DFT results

TiN (titanium nitride) in Fm-3m, cleavage along a (100) plane doped with Zr at Ti sites, Zr coverage 2.79 nm⁻², i.e. 1 per 4 surface primitive cells, neutral supercell, 2.12 Å interplanar spacing at the cut, both fracture faces terminated by Ti and N | DFT-r2SCAN (remark: not checked against measurements) | change in the rigid work of separation per Zr atom (from the pure crystal's): -0.53 eV | peak traction (in rigid separation): 29.7 GPa | relative change in the peak traction (from the pure crystal's): -7.4 %